## SnS₂ [P3̄m1], 1T polytype, in shear on (0001) along [-1100], other stresses relaxed
optB88-vdW results
remark: the indices depend on the axes' setting, which may be turned 180° about c from the usual one
true shear stress (at 1.4% shear strain): 0.14 GPa
true shear stress (at 3.5% shear strain): 0.38 GPa
true shear stress (at 7% shear strain): 0.74 GPa
true shear stress (at 10.5% shear strain): 0.97 GPa
true shear stress (at 12.2% shear strain): 1.01 GPa
true shear stress (at 14% shear strain): 0.99 GPa